{"compound": "ullmannite NiSbS", "system": "geometry optimized at the r²SCAN level", "method": "LAK", "Sharvin conductance per unit area through the (001) plane [×10¹⁵ S/m²]": 0.250, "Sharvin conductance per unit area through the (110) plane [×10¹⁵ S/m²]": 0.240, "Sharvin conductance per unit area through the (111) plane [×10¹⁵ S/m²]": 0.239}
{"compound": "AlB2-type NbB2", "space_group": "P6/mmm", "system": "r2SCAN structure", "method": "r²SCAN+SOC", "Sharvin conductance per unit area through the (0001) plane [×10¹⁵ S/m²]": 1.26, "Sharvin conductance per unit area through the (10-10) plane [×10¹⁵ S/m²]": 1.23, "Sharvin conductance per unit area through the (11-20) plane [×10¹⁵ S/m²]": 1.24, "Sharvin conductance per unit area through the (10-11) plane [×10¹⁵ S/m²]": 1.23}
{"compound": "La4Al5Br2", "space_group": "Cmmm", "system": "r2SCAN structure, axes c < a < b", "method": "r²SCAN+SOC", "Sharvin conductance per unit area through the (111) plane [×10¹⁵ S/m²]": 0.187}
{"compound": "tetragonal LuPt2Si2", "space_group": "I4/mmm", "method": "r²SCAN", "remark": "not checked against measurements; the lattice has imaginary phonons at 295 K in one or more functionals", "Sharvin conductance per unit area through the (001) plane [×10¹⁵ S/m²]": 0.722, "Sharvin conductance per unit area through the (100) plane [×10¹⁵ S/m²]": 0.619, "Sharvin conductance per unit area through the (110) plane [×10¹⁵ S/m²]": 0.606, "Sharvin conductance per unit area through the (101) plane [×10¹⁵ S/m²]": 0.650, "Sharvin conductance per unit area through the (111) plane [×10¹⁵ S/m²]": 0.625, "orientation-averaged ballistic conductance per unit area [×10¹⁵ S/m²]": 0.667}
{"compound": "orthorhombic Y3Ag3Ga8", "space_group": "Immm", "system": "r2SCAN-relaxed structure, a < b < c", "method": "LAK", "Sharvin conductance per unit area through the (001) plane [×10¹⁵ S/m²]": 0.239, "Sharvin conductance per unit area through the (100) plane [×10¹⁵ S/m²]": 0.255, "Sharvin conductance per unit area through the (010) plane [×10¹⁵ S/m²]": 0.165, "Sharvin conductance per unit area through the (110) plane [×10¹⁵ S/m²]": 0.244, "Sharvin conductance per unit area through the (101) plane [×10¹⁵ S/m²]": 0.252, "Sharvin conductance per unit area through the (011) plane [×10¹⁵ S/m²]": 0.207}
{"compound": "AuCu3-type ScPd3", "method": "r²SCAN", "remark": "not checked against measurements", "Sharvin conductance per unit area through the (001) plane [×10¹⁵ S/m²]": 0.581, "Sharvin conductance per unit area through the (110) plane [×10¹⁵ S/m²]": 0.629, "Sharvin conductance per unit area through the (111) plane [×10¹⁵ S/m²]": 0.660, "orientation-averaged ballistic conductance per unit area [×10¹⁵ S/m²]": 0.628}
{"compound": "MnP-type NiSi", "space_group": "Pnma", "system": "structure optimized with r2SCAN, axes chosen so that c > a > b", "method": "GGA-PBEsol", "Sharvin conductance per unit area through the (001) plane [×10¹⁵ S/m²]": 0.514, "Sharvin conductance per unit area through the (100) plane [×10¹⁵ S/m²]": 0.648, "Sharvin conductance per unit area through the (010) plane [×10¹⁵ S/m²]": 0.573, "Sharvin conductance per unit area through the (110) plane [×10¹⁵ S/m²]": 0.617, "Sharvin conductance per unit area through the (101) plane [×10¹⁵ S/m²]": 0.632, "Sharvin conductance per unit area through the (011) plane [×10¹⁵ S/m²]": 0.570}
{"compound": "D022 TaNi3", "space_group": "I4/mmm", "method": "r²SCAN+SOC", "remark": "not checked against measurements", "Sharvin conductance per unit area through the (001) plane [×10¹⁵ S/m²]": 0.514, "Sharvin conductance per unit area through the (100) plane [×10¹⁵ S/m²]": 0.554, "Sharvin conductance per unit area through the (110) plane [×10¹⁵ S/m²]": 0.603, "Sharvin conductance per unit area through the (101) plane [×10¹⁵ S/m²]": 0.546, "Sharvin conductance per unit area through the (111) plane [×10¹⁵ S/m²]": 0.592, "orientation-averaged ballistic conductance per unit area [×10¹⁵ S/m²]": 0.560}
{"compound": "hexagonal CaZnGe", "space_group": "P63/mmc", "system": "geometry optimized at the r²SCAN level", "method": "GGA-PBEsol", "Sharvin conductance per unit area through the (0001) plane [×10¹⁵ S/m²]": 0.0954, "Sharvin conductance per unit area through the (10-10) plane [×10¹⁵ S/m²]": 0.0990, "Sharvin conductance per unit area through the (11-20) plane [×10¹⁵ S/m²]": 0.100, "Sharvin conductance per unit area through the (10-11) plane [×10¹⁵ S/m²]": 0.101}
{"compound": "orthorhombic Sc3OsC4", "space_group": "Immm", "system": "r2SCAN-relaxed structure, a < b < c", "method": "GGA-PBEsol", "Sharvin conductance per unit area through the (111) plane [×10¹⁵ S/m²]": 0.472}
{"compound": "B20 RhGe", "space_group": "P213", "system": "r2SCAN structure", "method": "GGA-PBEsol", "Sharvin conductance per unit area through the (001) plane [×10¹⁵ S/m²]": 0.128, "Sharvin conductance per unit area through the (110) plane [×10¹⁵ S/m²]": 0.125, "Sharvin conductance per unit area through the (111) plane [×10¹⁵ S/m²]": 0.127}
{"compound": "cubic AuBe", "space_group": "P213", "system": "geometry optimized at the r²SCAN level", "method": "HSE", "Sharvin conductance per unit area through the (001) plane [×10¹⁵ S/m²]": 0.534, "Sharvin conductance per unit area through the (110) plane [×10¹⁵ S/m²]": 0.534, "Sharvin conductance per unit area through the (111) plane [×10¹⁵ S/m²]": 0.546}
{"compound": "hexagonal Rh6Sn4B", "space_group": "P63/mmc", "system": "geometry optimized at the r²SCAN level", "method": "GGA-PBEsol", "Sharvin conductance per unit area through the (0001) plane [×10¹⁵ S/m²]": 0.291, "Sharvin conductance per unit area through the (10-10) plane [×10¹⁵ S/m²]": 0.175, "Sharvin conductance per unit area through the (11-20) plane [×10¹⁵ S/m²]": 0.176, "Sharvin conductance per unit area through the (10-11) plane [×10¹⁵ S/m²]": 0.188}
{"compound": "blue gold (AuIn2)", "system": "geometry optimized at the r²SCAN level", "method": "r²SCAN+SOC", "Sharvin conductance per unit area through the (001) plane [×10¹⁵ S/m²]": 0.640, "Sharvin conductance per unit area through the (110) plane [×10¹⁵ S/m²]": 0.642, "Sharvin conductance per unit area through the (111) plane [×10¹⁵ S/m²]": 0.667}
{"compound": "orthorhombic Ca2Pd2Ag", "space_group": "Immm", "system": "r2SCAN-relaxed structure, a < b < c", "method": "HSE", "Sharvin conductance per unit area through the (111) plane [×10¹⁵ S/m²]": 0.469}
{"compound": "orthorhombic Nb4B3C2", "space_group": "Cmcm", "system": "relaxed using the r2SCAN functional, c the shortest axis and b the longest", "method": "r²SCAN", "Sharvin conductance per unit area through the (111) plane [×10¹⁵ S/m²]": 0.414}